Computed values

DFT-HSE06 run on rhombohedral PtPd3 [R-3m] finished: near-Fermi-level density of states (DOS, window half-width ≈ 0.2 eV) = 1.337 states/eV per atom, average Fermi velocity = 3.858 10⁵ m/s